* monoclinic CaMgSc₄In₆ intermetallic (space group C2/m): DFT-r2SCAN mean interatomic distance between magnesium and its 12 nearest neighbouring atoms 3.199 Å, mean interatomic distance between calcium and its 12 nearest neighbouring atoms 3.229 Å